Relaxed structures from a DFT study of these cases:
- a 2-atom Ni cluster on monolayer MoTe2
- a single Ni adatom on monolayer MoTe2
- a 3-atom Ni cluster on monolayer MoTe2
- a 4-atom Ni cluster on monolayer MoTe2
- a 5-atom Ni cluster on monolayer MoTe2
- a 6-atom Ni cluster on monolayer MoTe2

They can include metastable forms and reference structures, such as a clean host or a free molecule. Learned potentials proposed many of the starting structures, and made any amorphous part.

A slab (Mo16Ni6Te32), relaxed in PBEsol:
54
Lattice="13.9651 0 0 6.9826 12.0942 0 0 0 21.7983" pbc="T T F"
Te 1.746 0.962 1.874
Te 5.222 0.986 1.876
Te 8.728 1.008 1.893
Te 12.235 0.986 1.877
Te 6.993 4.055 1.876
Te 10.463 4.055 1.877
Te 5.277 7.078 1.874
Te 8.728 7.054 1.925
Te 12.18 7.078 1.874
Te 6.982 10.079 1.924
Te 10.474 10.079 1.925
Te 13.939 10.076 1.876
Te 17.483 10.076 1.876
Te 3.598 3.97 1.987
Te 13.859 3.97 1.987
Te 15.711 7.178 1.987
Ni 15.711 5.039 3.078
Mo 0.008 0.012 3.723
Mo 3.483 0.012 3.724
Mo 5.369 2.947 3.718
Mo 12.087 2.947 3.718
Mo 8.728 3.06 3.676
Mo 6.968 6.048 3.723
Mo 10.489 6.048 3.724
Mo 5.231 9.057 3.723
Mo 8.728 9.071 3.723
Mo 12.226 9.057 3.724
Mo 15.711 9.223 3.718
Mo 13.933 12.076 3.676
Mo 17.488 12.076 3.676
Mo 1.746 2.749 3.824
Mo 3.729 6.184 3.824
Mo 13.728 6.184 3.824
Te 8.728 1.008 5.443
Ni 15.711 5.039 5.351
Te 5.274 0.949 5.53
Te 12.182 0.949 5.53
Te 7.052 4.029 5.53
Te 10.404 4.029 5.53
Te 8.728 7.048 5.511
Te 6.977 10.082 5.511
Te 10.48 10.082 5.511
Te 13.933 10.14 5.53
Te 17.489 10.14 5.529
Te 1.746 0.748 5.695
Te 3.808 3.849 5.721
Te 13.649 3.849 5.721
Te 5.462 7.185 5.695
Te 11.995 7.185 5.695
Te 15.711 7.42 5.721
Ni 1.746 2.945 6.597
Ni 3.559 6.086 6.597
Ni 13.897 6.086 6.597
Ni 15.711 5.039 7.703

A slab (Mo16Ni6Te32), relaxed in rev-vdW-DF2:
54
Lattice="14.1524 0 0 7.0762 12.2564 0 0 0 22.0907" pbc="T T F"
Te 1.769 0.975 1.921
Te 5.292 0.999 1.92
Te 8.845 1.022 1.937
Te 12.399 1 1.92
Te 7.087 4.11 1.92
Te 10.603 4.11 1.921
Te 5.347 7.173 1.921
Te 12.343 7.173 1.921
Te 14.126 10.211 1.92
Te 17.718 10.211 1.92
Te 3.641 4.026 2.029
Te 14.049 4.026 2.029
Te 8.845 7.149 1.97
Te 15.922 7.268 2.029
Te 7.076 10.214 1.97
Te 10.615 10.214 1.971
Ni 15.921 5.107 3.134
Mo 8.845 3.102 3.725
Mo 14.12 12.238 3.725
Mo 17.723 12.238 3.725
Mo 0.009 0.013 3.776
Mo 3.529 0.013 3.776
Mo 5.439 2.988 3.765
Mo 12.251 2.988 3.765
Mo 7.061 6.13 3.776
Mo 10.63 6.13 3.776
Mo 5.301 9.178 3.776
Mo 8.845 9.192 3.773
Mo 12.39 9.178 3.776
Mo 15.921 9.345 3.765
Mo 1.769 2.791 3.874
Mo 3.775 6.265 3.874
Mo 13.916 6.265 3.874
Ni 15.921 5.107 5.425
Te 8.845 1.021 5.498
Te 5.346 0.964 5.585
Te 12.345 0.964 5.584
Te 7.145 4.081 5.584
Te 10.546 4.081 5.584
Te 8.845 7.144 5.567
Te 7.072 10.216 5.567
Te 10.619 10.216 5.567
Te 14.122 10.275 5.584
Te 17.721 10.275 5.584
Te 1.769 0.77 5.755
Te 3.853 3.904 5.777
Te 13.838 3.904 5.777
Te 5.524 7.275 5.755
Te 12.166 7.275 5.755
Te 15.921 7.513 5.776
Ni 1.769 2.992 6.674
Ni 3.6 6.164 6.674
Ni 14.09 6.164 6.674
Ni 15.921 5.107 7.81
